First-principles data

r²SCAN predicts that triclinic ZrAg2BaTeS2Se [P1] (remark: doubtful) has a hole eff. mass (directional harmonic avg.) of 0.693 m_e.